Calculated properties

LC-ωPBE-D3(BJ)/SMD//B3LYP-D4 gives HO2⁻ cleavage of the Si–N bond in Si(NH2)2(OH)–N(SiH3)2 (Si3N4 cluster model) in aqueous solution, without O–O bond scission (3 further explicit waters, etchant at 1 mol/L, associative path) (remark: this method missed its lab check) a relative Gibbs energy of the pre-reactive complex (25 °C, separated reactants as zero) of 0.5 kJ mol⁻¹, a Gibbs free energy change at 25 °C from the separated reactants to transition state 1 (Si-O bond-forming step) of 49.9 kJ mol⁻¹, a free energy of intermediate 1 (adduct) at 25 °C with respect to the separated reactants of 4.5 kJ mol⁻¹, a Gibbs free energy of the second intermediate (adduct) relative to the separated reactants at 25 °C of 52.9 kJ mol⁻¹, a ΔG(separated reactants → Si-N cleavage TS3) at 25 °C of 58.0 kJ mol⁻¹ and a ΔG(separated reactants → product complex) at 25 °C of -21.3 kJ mol⁻¹.

harmonic transition-state theory on RPBE//rev-vdW-DF2 gives the reaction Ru(acac)2(CO)2* + H* → Ru(acac)(CO)2* + Hacac* on Al/Ru-terminated RuAl(110) (Hacac: acetylacetone (enol), acac: acetylacetonate) (remark: the saddle is only one stage's, and another may be higher; DFT didn't follow the whole path) a log10 of the forward rate constant in site⁻¹ s⁻¹ at 200 °C and unit coverages of -6.3, a log10 of the forward rate constant in site⁻¹ s⁻¹ at 300 °C and unit coverages of -2.6, a log10 of the forward rate constant in site⁻¹ s⁻¹ at 400 °C and unit coverages of 0.0 and a log10 of the reverse reaction rate per site in s⁻¹ at unit coverages and 300 °C of -7.4.

TASK on r2SCAN+rVV10 geometries gives Sb-doped 2H-WSe2 (P63/mmc) with 1% of Se sites substituted (3.2×10²⁰ cm⁻³) (bulk layered crystal, periodic array of neutral dopants, at the undoped r2SCAN+rVV10 lattice, no spin-orbit coupling) (remark: not checked against measurements; the sampled k-points may miss some valleys) a height of the valence-band maximum (VBM) above the Fermi energy of 0.192 eV and an E_CBM − EF of 1.555 eV.

PBEsol ΔSCF on r2SCAN+rVV10 geometries predicts that a Cl atom (in ClOV; bonded to V) of the adsorbed product of the step O-H* + O-VOCl2* → (O)2VOCl* + HCl (earlier: VOCl3 binds at O-H and loses Cl as HCl) on OH-terminated amorphous SiO2 (4.1 OH nm⁻²) (coverage 0.69 per nm²) (remark: not checked against measurements; one small patch, and a learned potential made the glass; the surface is metastable, as it has a lower form; the product may have lower forms) has a Cl 2p3/2 binding energy minus that of Cl bonded to V in gaseous VOCl3 of -0.76 eV.

r2SCAN meta-GGA gives an O atom (bonded to 3 In; 1.97 Å from the defect) at interstitial H (charge -1; as a hydroxyl; nearest metals Ga at 2.4 Å, Ga at 2.4 Å, In at 3.0 Å, In at 3.0 Å and Zn at 3.3 Å) in amorphous In-Ga-Zn oxide (In:Ga:Zn = 3:1:1) (remark: such values missed their lab check; a learned potential made the glass; metals trap two of the electrons, and in HSE06 such forms are almost never as stable as charge +1; includes a lasting rearrangement of the glass) an oxygen-17 quadrupolar coupling C_Q of 4.17 MHz and an electric field gradient asymmetry parameter of 0.40.

RPBE on r2SCAN geometries gives an excess Sn atom in non-crystalline Ta40W35Si25 (relaxed from the largest voids, mean over sites) (remark: the same calculation in r2SCAN missed its lab check; a learned potential made the glass; an estimate, as the glass settled further at some sites; single hops understate the barrier to diffusion) an E_sol at the TS of the minimum-barrier hop (vs. bulk Sn) of 3.66 eV.

HSE06 ΔSCF on r2SCAN+rVV10 geometries gives a C atom (bonded to 3 H and N; C-N 1.46 Å; one of 2 alike) of intact adsorbed SiMe2(NMe2)2 on bare monoclinic-phase HfO2 (001) substrate (coverage 0.95 per nm²) (remark: its lab check passed, but had no case like this; the surface is metastable, as it has a lower form; a bond of the surface opens) a C 1s core-level binding energy (CLBE, from the surface's pre-adsorption vacuum level, aligned to one measured peak) of 291.27 eV.

DD-RSH-CAM gives Se on O's site in Pb2ZrTiO6 in R3m (on the 9b site with 1 Ti + 1 Zr neighbours at a mean 2.05 Å) a nearest-neighbour Se–O distance, charge state +6 of 1.72 Å, a Se displacement from the ideal lattice site, charge state +6 of 2.09 Å, a nearest-neighbour Se–Ti distance, charge state 0 of 2.38 Å and a Se displacement from the ideal lattice site, charge state 0 of 0.23 Å.

HSE06 hybrid DFT gives a Ge interstitial defect in cubic boron monoarsenide in F-43m (in the lowest form on its migration path) (remark: not checked against measurements) a minimum principal component of the elastic dipole tensor for q = 0 (positive = expansive) of 19.0 eV, a second-largest principal component of the elastic dipole tensor for charge state 0 (positive if the defect expands the lattice) of 23.4 eV and a maximum eigenvalue of the elastic dipole tensor Pij for q = 0 (positive = expansive) of 41.5 eV.

r2SCAN+rVV10 predicts that initially bare monoclinic WO3(001), after adsorbing 3.7 HCl per nm² (1.08 nm² cell) has a vacuum-referenced VBM of the slab's upper half of -8.27 eV and a CBM of the slab's upper half vs. vacuum of -6.61 eV.

harmonic transition-state theory on optB88-vdW//rev-vdW-DF2 gives the decomposition of adsorbed Si(CH3)3(OC(CH3)(CHC(CH3)(O))) to adsorbed acetylacetonate and adsorbed Si(CH3)3 on Co(0001) (acac: acetylacetonate) (remark: the same calculation in rev-vdW-DF2 missed its lab check on barriers) a log10 of the forward rate constant in s⁻¹ at 200 °C of 0.2, a log10 of the forward rate constant in s⁻¹ at 300 °C of 2.2, a log10 of the forward rate constant in s⁻¹ at 400 °C of 3.7, a log10 of the reverse reaction rate per site in s⁻¹ at unit coverages and 300 °C of 3.0 and a reactive sticking coefficient at 300 °C (log10) of -1.3.

r2SCAN meta-GGA gives a Ga atom (bonded to 4 O; to 5 O without the defect; 2.97 Å from the defect) at an O vacancy (charge +2; the missing O was bonded to 1 In and 2 Ga; nearest metals In at 2.1 Å, Ga at 2.2 Å, Ga at 2.4 Å, Ga at 3.0 Å and Ga at 3.7 Å) in amorphous InGaO_x (In/Ga = 1/2) (remark: not checked against measurements; a learned potential made the glass; includes a lasting rearrangement of the glass; without the cell's charged background, about 0.2 eV higher per unit of positive charge; with the core hole its sign may differ) an initial-state Ga 1s core-level binding energy shift relative to the Ga average in the defect-free film of 0.84 eV and an initial-state contribution to the Ga 1s binding energy shift, referenced to the same atom with no defect present of 0.73 eV.

r2SCAN on HSE06 geometries predicts that a Se–H defect pair (Se_Si–H_i) in elemental silicon (charge 0, spin 1/2, about C3v symmetry, nucleus: Si with 4 Si at 2.36 Å, 5.86 Å from the atom with the most spin, mean of 6 alike) (remark: the cell is far too small for this state) has a ∫(ρ↑ − ρ↓) dV over the atom's Voronoi cell of 0.009 electrons.

BEEF-vdW on rescaled rev-vdW-DF2 geometries gives Sb in place of one Ti atom 0.2 Å below the TiN(100) surface (Sb relaxes off the site) (remark: the same calculation in rev-vdW-DF2 missed its lab check on pure metals) an E_form(Sb_Ti) with respect to SbH3(g) − 3/2 H2(g) and solid Ti of 2.81 eV and a solute segregation energy (zero at the corresponding site 4.2 Å deep, negative where this site is more stable) of -3.72 eV.

r2SCAN meta-GGA gives the Si vacancy on the Mo/Si-terminated (103) surface of C11b MoSi2 (ideal cut) (remark: this method missed its lab check on pure metals' adatoms; may include the magnetism of the slab's underside; uses lower magnetic states in which it wasn't relaxed; this ideal face wouldn't be stable in equilibrium; may not be converged with the cell's size) a sum of formation and migration energies for diffusion along [010], stoichiometric composition at 300 °C of 2.27 eV and a diffusion activation energy normal to [010], including the defect formation energy, for the stoichiometric crystal at 300 °C of 3.16 eV.

HSE06+D3(BJ) predicts that V_W in the near-interface region of amorphous HfO2 on a WSe2 monolayer (3.2 Å into the monolayer WSe2 from interface 1, at a site bonded to 6 Se) (remark: one site in one model; the carrier is trapped on other atoms nearby; this method missed its lab check) has a thermodynamic charge transition level ε(-1/-2) relative to the valence band maximum of monolayer WSe2 of 0.82 eV, a (-1/-2) transition level below the conduction band minimum of monolayer WSe2 of 0.92 eV, an Et − Ev (-1/-2), a-HfO2 of 3.18 eV and a CTL (-1/-2) depth below the a-HfO2 CBM of 2.38 eV.